[r2SCAN+rVV10] P63/mmc Hf2S(10-12) on P63/mmc Ru(10-10), fit 3: work of separation = 4.58 J/m², shortest distance across = 2.42 Å, contact potential = -0.967 eV